DFT results

With HSE06, we obtain for palladium(II) selenide (space group P4<sub>2</sub>/m, no. 84) a calculated smallest direct band-gap energy E<sub>g</sub>,dir of 0.68 eV and a calculated band gap with SOC of 0.27 eV. In experiments on PdSe (P42/m), the band gap is 0.2 eV (thermal gap).

Calculations on rock-salt lead polonide with HSE06 yield a calculated smallest direct band-gap energy E<sub>g</sub>,dir of 0.65 eV.

With HSE06, we obtain for antifluorite dimagnesium carbide a calculated smallest direct band-gap energy E<sub>g</sub>,dir of 2.35 eV, a ρ of 2.54 g cm⁻³ and an energy above the convex hull of competing phases of 233 meV atom⁻¹. In experiments on it, the density is 2.503 g/cm³ (cubic).

Calculations on Mg<sub>6</sub>Ge<sub>2</sub>Si (space group Immm, no. 71) with HSE06 yield a calculated smallest direct band-gap energy E<sub>g</sub>,dir of 0.77 eV.

With HSE06, we obtain for Cs<sub>2</sub>Li<sub>2</sub>ZrS<sub>4</sub> (space group C222, no. 21) a calculated smallest direct band-gap energy E<sub>g</sub>,dir of 4.10 eV.

With HSE06, we obtain for BaLa<sub>2</sub>ZnO<sub>5</sub> (space group I4/mcm, no. 140) a calculated smallest direct band-gap energy E<sub>g</sub>,dir of 4.94 eV, a ρ of 6.76 g cm⁻³ and an energy above the convex hull of competing phases of 11 meV atom⁻¹.

Calculations on CeBi3S6 (space group P21/m) with r2SCAN+rVV10 yield a calculated smallest direct band-gap energy E<sub>g</sub>,dir of 0.62 eV.

With HSE06, we obtain for Ga2O3 (space group Pbcn) a calculated smallest direct band-gap energy E<sub>g</sub>,dir of 4.49 eV, a ρ of 6.65 g cm⁻³ and an energy above the convex hull of competing phases of 92 meV atom⁻¹. Experimentally, Ga2O3 (corundum, R-3c) has a density of 6.44 g/cm³ (calculated from unit cell). Experimentally, Ga2O3 (β, C2/m) has a smallest direct gap of 4.9 eV (ARPES).

Calculations on titanium orthosilicate (space group Cmmm, no. 65) with HSE06 yield a calculated smallest direct band-gap energy E<sub>g</sub>,dir of 2.76 eV, a ρ of 4.29 g cm⁻³ and an energy above the convex hull of competing phases of 169 meV atom⁻¹.

With HSE06, we obtain for Mg<sub>4</sub>ZnSe<sub>5</sub> (space group R3m, no. 160) a calculated smallest direct band-gap energy E<sub>g</sub>,dir of 3.01 eV.

Calculations on In<sub>3</sub>AlSb<sub>4</sub> (space group P-43m, no. 215) with r2SCAN+rVV10 yield a calculated smallest direct band-gap energy E<sub>g</sub>,dir of 0.59 eV.

Calculations on PbHgB<sub>4</sub>C<sub>16</sub>N<sub>16</sub> (space group P-3m1, no. 164) with HSE06+D3 yield a calculated smallest direct band-gap energy E<sub>g</sub>,dir of 6.04 eV, a calculated band gap with SOC of 5.64 eV, a ρ of 2.20 g cm⁻³ and an energy above the convex hull of competing phases of 674 meV atom⁻¹.

Calculations on Ti<sub>3</sub>SnO<sub>8</sub> (space group Immm, no. 71) with HSE06 yield a calculated smallest direct band-gap energy E<sub>g</sub>,dir of 3.44 eV, a calculated band gap with SOC of 3.44 eV, a ρ of 5.03 g cm⁻³ and an energy above the convex hull of competing phases of 50 meV atom⁻¹.

With B3LYP, we obtain for wolframite indium tantalate a calculated smallest direct band-gap energy E<sub>g</sub>,dir of 5.66 eV, a ρ of 8.03 g cm⁻³ and an energy above the convex hull of competing phases of -40 meV atom⁻¹.

With HSE06, we obtain for CaSiTeO<sub>6</sub> (space group P312, no. 149) a calculated smallest direct band-gap energy E<sub>g</sub>,dir of 5.74 eV and a calculated band gap with SOC of 5.47 eV.

Calculations on B4 magnesium selenide with HSE06 yield a calculated smallest direct band-gap energy E<sub>g</sub>,dir of 3.68 eV and a calculated band gap with SOC of 3.56 eV. Experimentally, MgSe (zinc blende, F-43m) has a band gap of 4.05 eV (300 K). Experimentally, MgSe (zincblende, F-43m) has a band gap of 4.0 eV.